DFT results

Within GW (G0W0@r2SCAN), PdSe$_{2}$O$_{5}$ [C2/c, no. 15] is found to have a calculated direct band gap of 2.97 eV, a Z$_{VBM}$ of 0.73, a QP renormalization factor Z$_{CBM}$ of 0.75, a calculated band gap with SOC of 2.95 eV and a calculated SOC-corrected minimum direct gap of 2.95 eV.
YScO2S [P21/m] was studied in hybrid DFT (HSE06), where its calculated direct band gap equals 4.54 eV and its calculated band gap with SOC equals 3.98 eV.
C13H15ClN2O [P21] was studied in hybrid DFT (HSE06), where its calculated direct band gap equals 3.47 eV and its calculated band gap with SOC equals 3.47 eV.
Na$_{5}$Li$_{3}$Cl$_{8}$ [R-3m, no. 166] was studied in hybrid DFT (HSE06), where its calculated direct band gap equals 6.85 eV and its calculated band gap with SOC equals 6.80 eV.
Within hybrid DFT (HSE06), CsNpSeS [P-3m1] is found to have a calculated direct band gap of 1.43 eV.
Mn$_{2}$P$_{5}$O$_{16}$ [P2/c, no. 13] was studied in hybrid DFT (HSE06), where its calculated direct band gap equals 0.29 eV.
brannerite-type MgV2O6 [C2/m] was studied in hybrid DFT (HSE06), where its calculated direct band gap equals 4.17 eV and its calculated band gap with SOC equals 4.16 eV.
C$_{12}$H$_{15}$ClO$_{3}$ [P2$_{1}$, no. 4] was studied in hybrid DFT (HSE06), where its calculated direct band gap equals 5.37 eV and its calculated band gap with SOC equals 5.37 eV.
Within hybrid DFT (HSE06), Cu2ZnHfS4 [I-42m] is found to have a calculated direct band gap of 2.40 eV, a calculated band gap with SOC of 2.36 eV and a calculated SOC-corrected minimum direct gap of 2.36 eV.
Ra$_{2}$InO$_{3}$F [P4/nmm, no. 129] was studied in hybrid DFT (HSE06), where its calculated direct band gap equals 3.77 eV, its calculated band gap with SOC equals 3.19 eV and its calculated SOC-corrected minimum direct gap equals 3.58 eV.
NaRa$_{4}$CuO$_{4}$(CO$_{3}$)$_{2}$ [I-42m, no. 121] was studied in hybrid DFT (HSE06), where its calculated direct band gap equals 3.28 eV, its calculated band gap with SOC equals 2.71 eV and its calculated SOC-corrected minimum direct gap equals 3.25 eV.
Within hybrid DFT (HSE06), Sr$_{2}$Co(PO$_{4}$)$_{2}$ [P2$_{1}$/c, no. 14] is found to have a calculated direct band gap of 4.94 eV.
Within hybrid DFT (HSE06), Rb$_{2}$Y$_{2}$BiO$_{6}$ [C2/m, no. 12] is found to have a calculated direct band gap of 2.56 eV and a calculated band gap with SOC of 0.94 eV.
rubidium tetrafluoroaluminate [I4/mcm, no. 140] was studied in hybrid DFT (HSE06), where its calculated direct band gap equals 9.41 eV and its calculated band gap with SOC equals 9.37 eV.
Within DFT (r2SCAN), CaCuScSeS$_{2}$ [Cmcm, no. 63] is found to have a calculated direct band gap of 1.09 eV.
Within hybrid DFT (HSE06), Rb$_{2}$Al$_{2}$O(AsO$_{4}$)$_{2}$ [P-1, no. 2] is found to have a calculated direct band gap of 5.86 eV and a calculated band gap with SOC of 5.82 eV.